formula  system  theory  remark  result
amorphous Si3N4 with 4.3×10¹⁴ cm⁻² NH2 and 4.3×10¹⁴ cm⁻² NH  reaction Mo(PhEt)2 → Mo(PhEt)* + PhEt (Mo(PhEt)2 = bis(ethylbenzene)molybdenum) at a full inhibitor layer of butanal (bound by butanal → C4H8O*; 0.9 per nm²), lateral cell area: 1.16 nm²  r²SCAN+rVV10  not checked against measurements; its edge-sharing tetrahedra may be unusually reactive; one patch of a glass that a learned potential made; the separated products may be too high; the slab has a lower form  energy of the separated products relative to the separated reactants 1.49 eV
bare Ru(0001)  reaction [C4H9N]H* + Hf(NMe2)4 → [C4H9N]Hf(NMe2)3* + HNMe2 (Hf(NMe2)4 = tetrakis(dimethylamido)hafnium) at a full inhibitor layer of butylamine (bound by BuNH2 → C4H10N* + ½ H2; 2.5 per nm²), 1.57 nm² cell  r²SCAN+rVV10  not checked against measurements; the separated products may be too high  energy of the separated products relative to the separated reactants 0.10 eV
Al(N(CH3)2)3* + TaF5* → Al(N(CH3)2)3F* + TaF4* on the Al-terminated Al3Ta(110) surface  -  RPBE//rev-vdW-DF2  this method puts whole depositions too far uphill  reaction energy at infinite separation of the adsorbed species 0.03 eV
Cu2O(100) surface bearing 5.6 bridging OH groups per nm², representing the native oxide of copper  reaction Hf(NEtMe)4 → Hf(NEtMe)3* + NEtMe* (with further changes of bonds; Hf(NEtMe)4 = tetrakis(ethylmethylamido)hafnium), lateral cell area: 1.43 nm²  optB88-vdW//r²SCAN+rVV10  not checked against measurements; other bonds change too  adsorbed-product state energy with respect to the isolated reactants (with annealing of the surface) -2.47 eV
the reaction Mo(C6H6)2* + O* → Mo(C6H6)* + cyclo[CH(O)CHCHCHCHCH]* on Mo(321)  -  r²SCAN+rVV10//rev-vdW-DF2  this method puts whole depositions too far uphill  reaction energy at infinite separation of the adsorbed species 0.36 eV
amorphous MoO3 with 4.1 OH per nm² (a model of molybdenum's native oxide)  reaction Mo(NtBu)2(NMe2)2 → Mo(NtBu)2(NMe2)* + NMe2* (Mo(NtBu)2(NMe2)2 = bis(tert-butylimido)bis(dimethylamido)molybdenum), 1.46 nm² cell  rev-vdW-DF2//r²SCAN+rVV10  not checked against measurements; one patch of a glass that a learned potential made  reaction energy before product desorption, relative to the separated reactants -1.63 eV
amorphous Al2O3 with 7.2 OH per nm²  reaction SiH3(nBu) → SiH2(nBu)* + H* (SiH3(nBu) = butylsilane), 1.11 nm² cell  optB88-vdW//r²SCAN+rVV10  not checked against measurements; one patch of a glass that a learned potential made; the product is barely a minimum; the slab has a lower form  reaction energy before product desorption, relative to the separated reactants 0.00 eV
IrH(PF3)2* → IrH(PF3)* + PF3* on Ir(111)  -  rev-vdW-DF2  this method puts whole depositions too far uphill  reaction energy at infinite separation of the adsorbed species -0.07 eV
the reaction ZnF2* → ZnF* + F* on W(110)  -  r²SCAN+rVV10//rev-vdW-DF2  this method puts whole depositions too far uphill; an adsorbate has partly split  reaction energy at infinite separation of the adsorbed species -0.35 eV
loss of one H atom from adsorbed SiH4 to the surface, forming SiH3* and H*, on Si-terminated Mo5Si3(110)  -  r²SCAN+rVV10//rev-vdW-DF2  not checked against measurements  reaction energy at infinite separation of the adsorbed species -0.73 eV
surface reaction SiBrCl3(ads) → SiCl3(ads) + Br(ads) on C49-TiSi2(021) with Si termination (lattice parameters a < c < b)  -  RPBE//rev-vdW-DF2  not checked against measurements  reaction energy at infinite separation of the adsorbed species -0.76 eV
amorphous SiO2 with 4.1 OH/nm²  reaction O-H* + MoCp2H2 → O-MoH(C5H5)2* + H2 (MoCp2H2 = bis(cyclopentadienyl)dihydridomolybdenum) at a full inhibitor layer of bis(dimethylamino)dimethylsilane (bound by SiMe2(NMe2)2 + H* → SiC4H12N* + C2H7N; 2.1 per nm²), lateral cell area: 1.45 nm²  HSE06-D3(BJ)//r²SCAN+rVV10  not checked against measurements; one patch of a glass that a learned potential made; the separated products may be too high; the slab has a lower form  energy of the separated products relative to the separated reactants 0.61 eV
otherwise H-terminated 4H-SiC(000-1) with bilayer steps  reaction CH3* + H* → CH2* + H2(g) (elimination from an adsorbed fragment; the group's H leaves with the other site's H, and its C atom bonds to that site) at an atom of a step's edge and a top atom bonded to it (Si-CH3 and C-H), 2.62 nm² slab cell  ωB97M-V//r²SCAN+rVV10 with a CCSD(T) cluster correction  not checked against measurements  ΔE to the non-interacting products (reaction energy) 3.35 eV; reaction energy ΔE before by-product desorption, products adsorbed 3.27 eV; desorption energy of the gaseous product 0.08 eV
amorphous HfO2 with 6.7 OH/nm²  reaction O-H* + MoO2Cl2 → O-MoO2Cl* + HCl at a full inhibitor layer of trimethoxy(propyl)silane (bound by Si(nPr)(OMe)3 + H* → SiC5H13O2* + CH4O; 2.5 per nm²), less one molecule per cell,, lateral cell area: 1.19 nm²  rev-vdW-DF2//r²SCAN+rVV10  not checked against measurements; one patch of a glass that a learned potential made; the separated products may be too high  energy of the separated products relative to the separated reactants -0.55 eV
bare TiN(100) surface  reaction Ru(tmm)(CO)3 → Ru(tmm)(CO)2* + CO* (Ru(tmm)(CO)3 = tricarbonyl(trimethylenemethane)ruthenium) at a full inhibitor layer of pyrrole (bound by pyrrole → C4H4N* + ½ H2; 3.9 per nm²), lateral cell area: 1.78 nm²  rev-vdW-DF2//r²SCAN+rVV10  not checked against measurements; the inhibitors move aside, over an unknown barrier  reaction energy before product desorption, relative to the separated reactants 0.79 eV
the reaction Co(CO)(NO)* → Co(NO)* + CO* on Co/Si-terminated CoSi(100) precovered with 15.4 Si per nm²  1.17 nm² cell  r²SCAN+rVV10//rev-vdW-DF2  this method puts whole depositions too far uphill; the surface itself rearranges; the layer rearranges into a higher form than its reference, and a lower one may exist; the slab's lower magnetic state isn't used  reaction energy at infinite separation of the adsorbed species 0.10 eV
2×1-reconstructed Si(100) with both atoms of each dimer terminated by one H apiece  reaction Si-H* + MoOCl4 → Si-Cl* + MoHOCl3, lateral cell area: 1.18 nm²  rev-vdW-DF2//r²SCAN+rVV10  not checked against measurements  reaction energy before product desorption, relative to the separated reactants -0.49 eV; energy of the separated products relative to the separated reactants -0.20 eV; desorption energy of the gaseous by-product 0.29 eV
the reaction H2O* + O* → 2 OH* on Al/Rh-terminated RhAl(110)  -  r²SCAN+rVV10//rev-vdW-DF2  not checked against measurements  reaction energy at infinite separation of the adsorbed species -0.33 eV
bond scission of adsorbed BH2 that gives BH* and H* on rhodium (111)  -  RPBE//rev-vdW-DF2  not checked against measurements  reaction energy at infinite separation of the adsorbed species -0.15 eV
reaction tmm* → CH2C(CH)CH2* + H* on Si-terminated tetragonal WSi2(112)  tmm: trimethylenemethane  RPBE//rev-vdW-DF2  not checked against measurements  reaction energy at infinite separation of the adsorbed species 0.32 eV
the reaction Al(C2H5)F* → AlF* + C2H5* on Al/Co-terminated CoAl(110)  -  RPBE//rev-vdW-DF2  this method puts whole depositions too far uphill  reaction energy at infinite separation of the adsorbed species 0.01 eV
the reaction SiClI2* → SiI2* + Cl* on Si-terminated CoSi2(111)  -  rev-vdW-DF2  not checked against measurements  reaction energy at infinite separation of the adsorbed species -0.02 eV
AlN(0001) with θ(NH2) = 0.75 and θ(NH3) = 0.25 per top-layer Al atom  reaction N-H* + Ru(cymene)(chd) → N-Ru(cymene)(chd·H)* (Ru(cymene)(chd) = (1,3-cyclohexadiene)(p-cymene)ruthenium), lateral cell area: 1.00 nm²  rev-vdW-DF2//r²SCAN+rVV10  not checked against measurements; includes a surface proton's move; the polar slab has an unscreened field  adsorbed-product state energy with respect to the isolated reactants (with annealing of the surface) 0.61 eV
reaction Ni(EtCp)* → Ni* + (EtCp)* on Ni/Si-terminated NiSi(111)  -  r²SCAN+rVV10//rev-vdW-DF2  this method puts whole depositions too far uphill  reaction energy at infinite separation of the adsorbed species -0.37 eV